According to rev-vdW-DF2//r2SCAN+rVV10, rearranged bare monoclinic HfO2(001) after replacement of 8.5 O/nm² with 2 F each (in-plane supercell area: 1.05 nm2) (remark: a rebuilt layer, which a real surface needn't reach) has a surface-modification-induced change in vacuum level relative to the electrostatic potential at the slab center of 1.21 eV.
At the r2SCAN+rVV10 level, HCl-covered Si(100), 3.4 molecules/nm² adsorbed on the clean p(2×2) buckled-dimer reconstruction (in-plane supercell area: 1.18 nm2) (remark: this method missed its lab check on level shifts) shows a surface-modification-induced change in vacuum level relative to the electrostatic potential at the slab center of 0.28 eV.